With DFT-PBE, we obtain for BaSnRu$_{2}$O$_{6}$ (Imm2, #44) a calculated density of 7.160 g/cm3, an average nearest-neighbor distance of 2.100 angstrom, an a-axis length of 5.726 angstrom, a unit-cell edge length b of 7.756 angstrom, a c lattice constant of 5.787 angstrom and a mean Sn-site bond distance (CN = 12) of 2.833 angstrom.
Calculations on MoReS$_{3}$Se (Pmm2, #25) (-2.4% biaxial strain in the (010) plane, other dimensions held) with optB88-vdW yield a N(E) within ~0.4 eV of E$_{F}$ of 0.389 states/eV per atom.